Crystal, Method, Remark, ΔEr (each adsorbed species calculated separately) [eV]
elementary step Al(CH₃CH(CH₂)CH₃)(C5H5)* -> Al(CH₃CH(CH₂)CH₃)* + C5H5* over Al-terminated Ni₂Al₃(10-11), RPBE//rev-vdW-DF2, this method puts whole depositions too far uphill, -1.17